compound	system	theory	remark	result
solid Hf2(C5H12N3)6Cl2 (C5H12N3 has SMILES CN(C)C(=[N-])N(C)C)	P1̄ phase, molecular solid, 1 formula unit in each primitive cell	rev-vdW-DF2	-	average Hf-Cl bond distance 2.536 Å; average Hf-N bond distance 2.080 Å; mean bridged Hf-Hf distance 3.359 Å; nearest Cl–H distance between neighboring molecules 2.61 Å; nearest N–H distance between neighboring molecules 2.67 Å; closest approach of hydrogen atoms in different molecules 2.24 Å
solid Hf(hmds)2Cl2	molecular crystal, space group P212121, 4 formula units per primitive cell, hypothetical packing copied from the Ti analogue	rev-vdW-DF2	the real compound may be bridged, and far less volatile	average Hf-Cl bond distance 2.360 Å; average Hf-N bond distance 2.019 Å; nearest Cl–H distance between neighboring molecules 2.84 Å; nearest C–H distance between neighboring molecules 2.79 Å; closest approach of hydrogen atoms in different molecules 2.26 Å